{"compound": "N5 Nb2 Ta2 V1", "space_group": "C2/m", "system": "pressure: 3 GPa", "method": "PET-OMAD-S (machine-learned potential)", "atomic volume [A^3/atom]": 10.0}
{"compound": "ordered In₀.₅AlGa₀.₅S₃", "space_group": "R3", "system": "ε_biax = +2.4% in the (112̄0) plane", "method": "HSE06@PBE", "calculated band gap [eV]": 2.51}